Compound  Space group  Theory  Volume [Å³ per atom]
FeTi2O6  Fddd  r2SCAN+U  11.3